Computed values

Formula, System, Method, Remark, ¹⁷O NMR quadrupolar coupling parameter C_Q [MHz], EFG tensor asymmetry
InGaZnO4 in the amorphous phase, "O atom (bonded to 3 In and 1 Zn; 3.42 Å from the defect) at an O vacancy (charge 0; the missing O was bonded to 1 Ga and 3 Zn; nearest metals Zn at 1.7 Å, Zn at 1.8 Å, Ga at 1.8 Å, Zn at 2.6 Å and In at 3.4 Å)", r²SCAN, such values missed their lab check; a learned potential made the glass, -3.11, 0.36